DFT-r2SCAN run on amorphous InGaZnO4, In atom (bonded to 6 O; 3.60 Å from the defect) at an O vacancy holding two H (charge +2; as one H on metal and a hydroxyl; the missing O was bonded to 2 Ga and 1 Zn; nearest metals Ga at 1.8 Å, Ga at 1.9 Å, Zn at 2.5 Å, Zn at 3.9 Å and Ga at 3.9 Å) (remark: such values missed their lab check, which had only other elements; a learned potential made the glass) finished: quadrupole coupling C_Q of ¹¹⁵In = -122 MHz, field-gradient asymmetry η = 0.43